Task: estimate the HSE06 hybrid DFT result for Al4NiRh2 (space group R-3m, No. 166).
Answer: elastic modulus C33 264.4 GPa, elastic modulus C44 81.17 GPa, Poisson's ratio from the Hill-averaged bulk and shear moduli 0.280, longitudinal sound velocity vl (polycrystalline) 6.697 km/s, vt (polycrystal) 3.702 km/s and Debye temperature from elastic constants 508.7 K